Simulation summary

| formula | space group | system | functional | remark | average high-frequency dielectric constant | n_∞ (orientational average) |
|---|---|---|---|---|---|---|
| Zn2CdTe3 | P3m1 | [1-100] axis strained uniaxially by +1% | DFT (PBE) | doubtful | 9.198 | 3.033 |
| ordered W0.5Mo0.5Se2 | P-6m2 | [0001] axis strained uniaxially by -2.25% | PBE+D3(BJ) | doubtful | 14.33 | 3.786 |